Computed values

Q: What does r2SCAN give for Si(111) covered by Ir2Si, with Be segregated at the interface?
A: The interface energy is -0.24 J/m².

Task: estimate the r2SCAN result for diamond(110) covered by Zr2Rh.
Answer: interface energy 3.20 J/m²

Q: What does r2SCAN give for ZnO(10-10) covered by BaSi?
A: The interface energy is -1.80 J/m².

Q: What does r2SCAN give for Y3Si5 on Si(110), with segregated Se?
A: The interface energy is 0.68 J/m².

Q: What does r2SCAN give for ZnO(0001) covered by Re?
A: The interface energy is 0.73 J/m².

Q: What does r2SCAN give for SiGe(110) covered by TiRu?
A: The interface energy is 0.94 J/m².

Task: estimate the r2SCAN result for BeTe(110) covered by Rh2Si.
Answer: interface energy 1.07 J/m²

Q: What does r2SCAN give for Si(111) covered by ScAu?
A: The interface energy is 0.28 J/m².

Q: What does r2SCAN give for β-Ga2O3(-201) covered by TiAl2?
A: The interface energy is -2.44 J/m².

Q: What does r2SCAN give for GaN(0001) covered by YCu5?
A: The interface energy is 1.04 J/m².

Task: estimate the r2SCAN result for NiSi on BP(001).
Answer: interface energy 1.29 J/m²

Task: estimate the r2SCAN result for Y on AlSb(001).
Answer: interface energy -1.85 J/m²

Task: estimate the r2SCAN result for Si(110) covered by PdSi, with H segregated at the interface.
Answer: interface energy 0.99 J/m²

Q: What does r2SCAN give for VPd3 on AlGaN2(0001)?
A: The interface energy is 1.47 J/m².

Q: What does r2SCAN give for 4H-SiC(0001) covered by Lu3Si5?
A: The interface energy is 1.31 J/m².

Task: estimate the r2SCAN result for AlN(000-1) covered by Mg2Au.
Answer: interface energy 1.52 J/m²

Q: What does r2SCAN give for 3C-SiC(001) covered by LaPd5?
A: The interface energy is 0.76 J/m².

Task: estimate the r2SCAN result for c-BN(001) covered by VRh3.
Answer: interface energy 3.84 J/m²

Q: What does r2SCAN give for 6H-SiC(0001) covered by ZrPd3?
A: The interface energy is 1.52 J/m².

Q: What does r2SCAN give for 3C-SiC(110) covered by Ru?
A: The interface energy is 1.91 J/m².

Task: estimate the r2SCAN result for c-BN(110) covered by Ti3Au.
Answer: interface energy 2.80 J/m²

Task: estimate the r2SCAN result for TiIr on AlGaN2(000-1).
Answer: interface energy -0.18 J/m²

Q: What does r2SCAN give for YIn on GaAs(110)?
A: The interface energy is -0.73 J/m².

Task: estimate the r2SCAN result for c-BN(001) covered by ScIr.
Answer: interface energy 3.11 J/m²